r2SCAN+rVV10 predicts that chalcopyrite zinc silicon arsenide has an effective static dielectric constant seen by a point charge of 12.5.